Calculated properties

At the PBEsol ΔSCF on r2SCAN+rVV10 geometries level, an N atom (in C8H24N4Ta; bonded to 2 C and Ta; N-C 1.44 Å, N-Ta 2.06 Å) of reacted Ta(NMe2)5 (split into C8H24N4Ta (on Rh) and C2H6N (on Rh)) on bare (111)-oriented rhodium surface (adsorption density 1.01 nm⁻²) (remark: its lab check passed, but had no case like this; other products may be lower; the hole is probably overscreened in this small cell; a charge-transfer final state, so the main line may lie higher) shows a N 1s binding energy (referenced to the Fermi level, calibrated to one measured line) of 398.08 eV.
According to PBE0-D3(BJ), the gas-phase reaction Rh(hfac)(C2H4)2 → Rh(C2H4)2 + hfac (hfac: hexafluoroacetylacetonato) (remark: not checked against measurements) has an enthalpy of bond dissociation at 298 K of 387.6 kJ/mol and a ΔS<sub>rxn</sub> at 298 K and 1 bar of 228 J/(mol K).